Calculated properties

We ran rev-vdW-DF2 on r2SCAN+rVV10 geometries on one triplet O2 molecule in densified vitreous SiO₂ (lowest-energy site in one cell, centered 2.47 Å from the nearest atom of the pristine glass, shortest O–O contact 2.65 Å) (remark: not checked against measurements; the glass is a bond-switching model; the search can miss sites where the gas takes an electron or reacts) and found that its solution energy (from the free gas, negative if bound) is 0.21 eV.